{"formula": "tetragonal Sc2Pt8As", "sg": "P4/mmm", "case": "neutral Pt vacancy (V(Pt)) (site 3 of 3), 33-atom simulation cell", "xc": "PBEsol", "average DOS within approximately ±0.4 eV of the Fermi level [states/eV per atom]": 0.422}
{"formula": "B2 TiRu", "sg": "Pm-3m", "xc": "HSE06", "average DOS within approximately ±0.4 eV of the Fermi level [states/eV per atom]": 0.172}
{"formula": "orthorhombic Ta4Cr3", "sg": "Cmmm", "case": "vanadium substituting for Ta (15-fold site), substitution level 1/16", "xc": "HSE06", "average DOS within approximately ±0.4 eV of the Fermi level [states/eV per atom]": 0.572}
{"formula": "HfNbAu", "sg": "P4/nmm", "case": "neutral Nb vacancy, 24-atom cell", "xc": "PBEsol", "average DOS within approximately ±0.4 eV of the Fermi level [states/eV per atom]": 0.729}
{"formula": "FeCo6P4", "sg": "P-6m2", "xc": "PBEsol", "remark": "not the ground state", "average DOS within approximately ±0.4 eV of the Fermi level [states/eV per atom]": 0.845, "degree of spin polarisation around EF [%]": -37.72, "largest atomic spin magnetic moment [μ_B]": 2.640}
{"formula": "rhombohedral Sc4CoPd2Zn", "sg": "R-3m", "xc": "r2SCAN+rVV10", "average DOS within approximately ±0.4 eV of the Fermi level [states/eV per atom]": 0.593}
{"formula": "hexagonal La5Sn3O", "sg": "P6_3/mcm", "case": "P substituting for O (P(O)), substitution level 1/4", "xc": "HSE06", "average DOS within approximately ±0.4 eV of the Fermi level [states/eV per atom]": 0.403}
{"formula": "monoclinic YPtSi2", "sg": "P2_1/m", "case": "neutral Pt-on-Si antisite defect (Pt(Si)) (3-fold site), 32-atom simulation cell", "xc": "r2SCAN+SOC", "average DOS within approximately ±0.4 eV of the Fermi level [states/eV per atom]": 0.319}
{"formula": "monoclinic Zr3V2C5", "sg": "C2/m", "case": "neutral C vacancy (Vac(C)) (next to 1 V and 5 Zr), 30-atom simulation cell", "xc": "PBEsol", "average DOS within approximately ±0.4 eV of the Fermi level [states/eV per atom]": 0.373}
{"formula": "monoclinic ordered Hf0.5Ti0.5Te2", "sg": "P2/m", "xc": "r2SCAN+D3(BJ)", "average DOS within approximately ±0.4 eV of the Fermi level [states/eV per atom]": 0.381}
{"formula": "rhombohedral TbC3O6H3", "sg": "R3m", "case": "neutral H vacancy (V(H)), 26-atom simulation cell", "xc": "r2SCAN", "remark": "doubtful: the cells may be in different spin or electronic states, so their differences needn't come from the stated change", "average DOS within approximately ±0.4 eV of the Fermi level [states/eV per atom]": 0.048, "degree of spin polarisation around EF [%]": -75.81}
{"formula": "YbRh2", "sg": "Fd-3m", "case": "neutral Yb vacancy, 24-atom cell", "xc": "HSEsol", "average DOS within approximately ±0.4 eV of the Fermi level [states/eV per atom]": 0.890, "degree of spin polarisation around EF [%]": -1.77, "largest atomic spin magnetic moment [μ_B]": 0.978}
{"formula": "Sc10In3Te3", "sg": "P-62m", "xc": "LDA", "average DOS within approximately ±0.4 eV of the Fermi level [states/eV per atom]": 0.896}
{"formula": "hexagonal Mn3Ge", "sg": "P63/mmc", "xc": "r2SCAN", "average DOS within approximately ±0.4 eV of the Fermi level [states/eV per atom]": 0.708, "degree of spin polarisation around EF [%]": -30.12, "largest atomic spin magnetic moment [μ_B]": 3.504, "experimental value": "ordered moment 2.4 μB (D0_19, for Mn, 77 K, composition Mn3.4Ge)"}
{"formula": "Pt5Se9Te", "sg": "P3m1", "case": "neutral Se-on-Pt antisite (site 3 of 5), 60-atom cell", "xc": "MS-B86bl", "average DOS within approximately ±0.4 eV of the Fermi level [states/eV per atom]": 0.247}
{"formula": "monoclinic HfSe3", "sg": "P2_1/m", "case": "Mg substituting for Hf (Mg(Hf)), substitution level 1/8", "xc": "optB88-vdW", "average DOS within approximately ±0.4 eV of the Fermi level [states/eV per atom]": 0.316}
{"formula": "monoclinic ScPdGa4", "sg": "P2_1/m", "case": "Pb substituting for Ga (Pb(Ga)) (10-fold site), substitution level 1/16", "xc": "WC", "average DOS within approximately ±0.4 eV of the Fermi level [states/eV per atom]": 0.338}
{"formula": "trigonal La9In3C2", "sg": "P-3m1", "case": "neutral N interstitial defect (N(i)), 28-atom simulation cell", "xc": "HSE06", "average DOS within approximately ±0.4 eV of the Fermi level [states/eV per atom]": 0.472}
{"formula": "orthorhombic RuCo2Ni3Al6", "sg": "Pmm2", "xc": "HSE06", "average DOS within approximately ±0.4 eV of the Fermi level [states/eV per atom]": 0.243, "degree of spin polarisation around EF [%]": 11.18, "largest atomic spin magnetic moment [μ_B]": 1.309}
{"formula": "Rh2NiInB", "sg": "P4/mmm", "xc": "LDA", "average DOS within approximately ±0.4 eV of the Fermi level [states/eV per atom]": 0.402}
{"formula": "orthorhombic ScCoP", "sg": "Pnma", "xc": "r2SCAN+rVV10", "average DOS within approximately ±0.4 eV of the Fermi level [states/eV per atom]": 0.657}
{"formula": "cubic ScMnFe4", "sg": "F-43m", "case": "neutral Sc-on-Fe antisite defect (Sc(Fe)), 24-atom simulation cell", "xc": "r2SCAN", "average DOS within approximately ±0.4 eV of the Fermi level [states/eV per atom]": 0.957, "degree of spin polarisation around EF [%]": -58.91, "total spin moment ms of the cell [μ_B]": 47.38, "largest atomic spin magnetic moment [μ_B]": 3.816}
{"formula": "tetragonal FeCo2Ni2", "sg": "I4mm", "case": "Au substituting for Ni (Au(Ni)) (next to 4 Fe and 8 Ni), 25% Au-doped", "xc": "PBEsol", "average DOS within approximately ±0.4 eV of the Fermi level [states/eV per atom]": 1.010, "degree of spin polarisation around EF [%]": -50.51, "total spin moment ms of the cell [μ_B]": 13.33, "largest atomic spin magnetic moment [μ_B]": 2.624}
{"formula": "cubic Nb3Ru", "sg": "Fm-3m", "case": "neutral H interstitial defect (H(i)), 32-atom simulation cell", "xc": "HSE06", "average DOS within approximately ±0.4 eV of the Fermi level [states/eV per atom]": 0.484}
{"formula": "rhombohedral Ba6IrPt2", "sg": "R-3", "case": "Y substituting for Ba (Y(Ba)), substitution level 1/24", "xc": "r2SCAN", "average DOS within approximately ±0.4 eV of the Fermi level [states/eV per atom]": 0.638}
{"formula": "hexagonal NbAu2", "sg": "P6/mmm", "case": "Mn substituting for Nb (Mn(Nb)), substitution level 1/9", "xc": "OFR2", "average DOS within approximately ±0.4 eV of the Fermi level [states/eV per atom]": 0.394, "degree of spin polarisation around EF [%]": 7.14, "largest atomic spin magnetic moment [μ_B]": 4.049}
{"formula": "tetragonal Ti4Cu3Al", "sg": "P4mm", "xc": "HSE06", "average DOS within approximately ±0.4 eV of the Fermi level [states/eV per atom]": 0.341}
{"formula": "MoSi2-type Au2Al", "case": "Zn substituting for Al (Zn(Al)), substitution level 1/16", "xc": "r2SCAN", "average DOS within approximately ±0.4 eV of the Fermi level [states/eV per atom]": 0.243}
{"formula": "InGaS2", "sg": "I4/mcm", "case": "Hg substituting for Ga, 1 in 8", "xc": "r2SCAN+D4", "average DOS within approximately ±0.4 eV of the Fermi level [states/eV per atom]": 0.184}
{"formula": "rhombohedral La3Y5S8", "sg": "R-3m", "xc": "PBEsol", "average DOS within approximately ±0.4 eV of the Fermi level [states/eV per atom]": 0.483}
{"formula": "monoclinic TaW8Mo3", "sg": "C2/m", "case": "neutral W-on-Mo antisite defect (W(Mo)) (next to 1 Mo and 7 W), 36-atom simulation cell", "xc": "PBEsol", "average DOS within approximately ±0.4 eV of the Fermi level [states/eV per atom]": 0.483}
{"formula": "tetragonal MgSc2Pd3", "sg": "P4/mmm", "case": "neutral Sc vacancy (V(Sc)), 24-atom simulation cell", "xc": "r2SCAN+rVV10", "average DOS within approximately ±0.4 eV of the Fermi level [states/eV per atom]": 0.524}